Simulation summary

## a Ge vacancy near the interface of SiO2 on Si0.5Ge0.5(001) strained to Si, 6.4 Å into the Si0.5Ge0.5 from interface 1, at a site bonded to 2 Ge + 2 Si
HISS results
remark: one site in one model; one charge is only metastable; the defect moves or rebonds away from this site; the same calculation in HSE06 missed its lab check
(-3/-4) charge transition level above the VBM of Si0.5Ge0.5: 1.55 eV

## a Si vacancy near the interface of pseudomorphic Si0.5Ge0.5 on Si(001), 2.0 Å into the Si from interface 1, at a site bonded to 4 Si
DFT (r2SCAN) results
remark: one site in one model; a nearby site is lower; a lower state of another sort isn't counted; the same calculation in HSE06 missed its lab check
(0/-1) charge transition level above the VBM of Si0.5Ge0.5: 0.08 eV
(-1/-2) charge transition level above the VBM of Si0.5Ge0.5: 0.13 eV